Simulation summary

crystal	symmetry	case	functional	result
Ga$_{3}$PdSc$_{4}$	P4/mmm	-	r2SCAN	lattice constant a 3.337 Å; lattice constant c 13.26 Å
ZrI$_{2}$ (zirconium diiodide)	-	point defect Br$_{\mathrm{I}}$ (site 1 of 2) in a sheet, 1 in 24	LDA	ionization energy 4.4 eV